Calculated properties

Formula; Symmetry; Case; Method; Remark; Result
orthorhombic Pd3Ag2Sn(010) surface; Cmmm; 12.3 Å film; vdW-DF; -; density of states N(E) averaged over approximately E_F ± 0.2 eV 0.257 states/eV per atom
tetragonal AgCu3(110) surface; P4/mmm; 5.7 Å film; r2SCAN; -; density of states N(E) averaged over approximately E_F ± 0.2 eV 0.349 states/eV per atom
tetragonal VCr2Mn(100) surface; I4/mmm; 10.0 Å film; HSE06; -; density of states N(E) averaged over approximately E_F ± 0.2 eV 0.467 states/eV per atom
cubic Co4InO8(001) surface; F-43m; 4.1 Å film; PBEsol; -; "density of states N(E) averaged over approximately E_F ± 0.2 eV 0.875 states/eV per atom; spin polarisation near the Fermi level -54.81 %; highest spin moment of any atom 0.223 μB"
tetragonal V5Mo3(110) surface; P4/mmm; 10.7 Å film; HISS; -; density of states N(E) averaged over approximately E_F ± 0.2 eV 0.647 states/eV per atom
monoclinic Sc6S5(110) surface; C2/m; 10.3 Å film; PBEsol; -; density of states N(E) averaged over approximately E_F ± 0.2 eV 0.721 states/eV per atom
tetragonal Sr2NiH5; I4mm; -; HSE06; -; density of states N(E) averaged over approximately E_F ± 0.2 eV 0.176 states/eV per atom
trigonal HfZrN(11-20) surface; P3m1; 14.5 Å film; r2SCAN; -; density of states N(E) averaged over approximately E_F ± 0.2 eV 0.675 states/eV per atom
CaScB4; P6/mmm; (11-20) surface, 4.8 Å film; LDA; -; density of states N(E) averaged over approximately E_F ± 0.2 eV 0.831 states/eV per atom
tetragonal RuCo2CuAl4(100) surface; I4/mmm; 5.9 Å film; r2SCAN; -; "density of states N(E) averaged over approximately E_F ± 0.2 eV 0.467 states/eV per atom; spin polarisation near the Fermi level -5.20 %; highest spin moment of any atom 1.242 μB"
tetragonal Sc5PtIn4(101) surface; P4/mmm; 9.6 Å film; PBEsol; -; density of states N(E) averaged over approximately E_F ± 0.2 eV 0.919 states/eV per atom
tetragonal Sc3Cu2(110) surface; P4/mmm; 9.1 Å film; r²SCAN+D3(BJ)-ATM; -; density of states N(E) averaged over approximately E_F ± 0.2 eV 1.092 states/eV per atom
tetragonal V7Cr(100) surface; I4/mmm; 4.2 Å film; r²SCAN+rVV10; -; density of states N(E) averaged over approximately E_F ± 0.2 eV 1.500 states/eV per atom
tetragonal ordered Hf0.8Ti0.2N(001) surface; I4/m; 6.7 Å film; PBEsol; -; density of states N(E) averaged over approximately E_F ± 0.2 eV 0.333 states/eV per atom
tetragonal Nb2IrSi2; P4/mbm; -; r²SCAN+SOC; -; density of states N(E) averaged over approximately E_F ± 0.2 eV 0.800 states/eV per atom
tetragonal CoAgAl(100) surface; I4mm; 8.7 Å film; EV93; -; "density of states N(E) averaged over approximately E_F ± 0.2 eV 0.623 states/eV per atom; spin polarisation near the Fermi level -35.36 %; highest spin moment of any atom 1.703 μB"
Sr2LaAg6; -; film, in (10-10) orientation,, about 14 Å thick ({11-20} on the underlying hexagonal axes), with Au for the outermost Ag; PBEsol; doubtful; density of states N(E) averaged over approximately E_F ± 0.2 eV 0.487 states/eV per atom
tetragonal Hf4Ru3Ir; I4/mmm; -; HSE06; -; density of states N(E) averaged over approximately E_F ± 0.2 eV 0.391 states/eV per atom
AlB2-type tantalum diboride(11-20) surface; -; 9.3 Å film; r2SCAN; -; density of states N(E) averaged over approximately E_F ± 0.2 eV 0.287 states/eV per atom
tetragonal Y3CuZn2; P4/mmm; -; HSE06; -; density of states N(E) averaged over approximately E_F ± 0.2 eV 0.626 states/eV per atom
TiRh2; Pnma; (010) surface, 8.2 Å film; r2SCAN; -; density of states N(E) averaged over approximately E_F ± 0.2 eV 0.736 states/eV per atom
tetragonal CaAg2Ge2; I4/mmm; -; r²SCAN+rVV10; -; density of states N(E) averaged over approximately E_F ± 0.2 eV 0.283 states/eV per atom
monoclinic Ta2Nb9(001) surface; C2/m; 18.6 Å film; vdW-DF2; -; density of states N(E) averaged over approximately E_F ± 0.2 eV 1.389 states/eV per atom
orthorhombic Hf3GaN; Cmcm; -; PBEsol; -; "density of states N(E) averaged over approximately E_F ± 0.2 eV 0.469 states/eV per atom; Hill-averaged shear modulus G_H 103.2 GPa; Young's modulus (Voigt–Reuss–Hill average) 257.4 GPa; Poisson's ratio (Voigt–Reuss–Hill average) 0.247; polycrystalline longitudinal sound velocity 4.896 km/s; speed of sound (shear waves, polycrystal) 2.837 km/s"
tetragonal HfPdCu(110) surface; I4mm; 11.9 Å film; HISS; -; density of states N(E) averaged over approximately E_F ± 0.2 eV 0.372 states/eV per atom
rhombohedral CoPdNi2(11-20) surface; R3m; 5.1 Å film; HSE06; doubtful: the run may have ended in a false, metastable or unconverged electronic or spin state; "density of states N(E) averaged over approximately E_F ± 0.2 eV 0.173 states/eV per atom; spin polarisation near the Fermi level 14.56 %; highest spin moment of any atom 2.163 μB"
TiRh3; -; film, in (111) orientation,, about 13 Å thick, with Co for the outermost Rh; PBEsol; -; "density of states N(E) averaged over approximately E_F ± 0.2 eV 1.045 states/eV per atom; spin polarisation near the Fermi level -23.03 %; highest spin moment of any atom 1.420 μB"
monoclinic Ag2AlTe3(010) surface; Cc; 13.3 Å film; r2SCAN; -; density of states N(E) averaged over approximately E_F ± 0.2 eV 0.692 states/eV per atom
tetragonal ZrNi2In5(100) surface; I4/mmm; 10.8 Å film; r2SCAN; -; density of states N(E) averaged over approximately E_F ± 0.2 eV 0.516 states/eV per atom
Sc5Pd4Zn; P4/mmm; (110) surface, 4.6 Å film; optPBE-vdW; -; density of states N(E) averaged over approximately E_F ± 0.2 eV 0.948 states/eV per atom
monoclinic Sc3Ta2NbC6(010) surface; C2/m; 4.8 Å film; PBEsol; -; density of states N(E) averaged over approximately E_F ± 0.2 eV 0.466 states/eV per atom
Mg4ZnSn3; P4/mmm; (110) surface, 11.3 Å film; HISS; -; density of states N(E) averaged over approximately E_F ± 0.2 eV 0.351 states/eV per atom